First-principles data

| Compound | Symmetry | Case | Method | Remark | Surface energy per unit area [J/m²] |
|---|---|---|---|---|---|
| Zn2Au2MgSr | P-3m1, trigonal | (11-20)-oriented surface, 4.5 Å thick | PBEsol | - | 0.97 |
| Al3ZnTi2 | Cmmm, orthorhombic | (1 0 0)-oriented surface, 3.8 Å thick | r2SCAN | - | 1.94 |
| Na2TiTeO6 | R-3 | (11-20) surface, 8.1 Å film | PBEsol | - | 1.08 |
| CoIr2Ru | P4/mmm, tetragonal | (1 1 0)-oriented surface, 3.8 Å thick | optPBE-vdW | doubtful: it includes the strain energy of another functional's geometry | 2.97 |
| Au5Ag4 | I4/mmm | (100) surface, 13.0 Å film | EAM (force field) | - | 1.16 |
| GaIr2LaGe | P4/nmm, tetragonal | (1 0 0)-oriented surface, 8.4 Å thick | HISS | doubtful: it includes the strain energy of another functional's geometry | 1.54 |
| Ag3BrI2 | Imm2, orthorhombic | (1 0 0)-oriented surface, 11.3 Å thick | PET-OMAD-S (machine-learned potential) | - | 0.08 |
| BiAgSr | P63mc, hexagonal | (11-20)-oriented surface, 4.9 Å thick | MACE-MPA-0 (machine-learned potential) | doubtful | 0.56 |
| Rh2RuZr3 | P-3m1, trigonal | (10-10)-oriented surface, 15.9 Å thick | r2SCAN | - | 1.77 |
| GaV4Ge | P4/mmm, tetragonal | (1 0 1)-oriented surface, 11.7 Å thick | PET-OMat-S (machine-learned potential) | - | 2.29 |
| BaTeSe | Imm2 | (100) surface, 8.7 Å film | PET-MAD-S 1.6 (machine-learned potential) | - | 0.49 |
| Pb6Se5Te | C2/m, monoclinic | (0 1 0)-oriented surface, 6.5 Å thick | GAM | doubtful: it includes the strain energy of another functional's geometry | 0.42 |
| Mg3ZnAl3 | P63/m | (10-11) surface, 7.7 Å film | PET-MAD-S 1.6 (machine-learned potential) | - | 0.88 |
| Ag2SrTe2 | I4/mmm, tetragonal | (1 0 0)-oriented surface, 6.3 Å thick | LDA | - | 0.91 |
| BaZrN2 | P4/nmm | (100) surface, 8.3 Å film | PBEsol | - | 0.98 |
| HCoO2 | R-3m, rhombohedral | (10-10)-oriented surface, 5.8 Å thick | r2SCAN+rVV10 | - | 3.04 |